When As2S3 (phase not stated) is measured, the smallest direct gap is 2.9 eV (single crystal, optical absorption and reflectivity). Within PBEsol-1/2, orpiment (As2S3) (geometry from r2SCAN plus rVV10 nonlocal correlation) is found to have a calculated minimum direct band gap of 2.62 eV.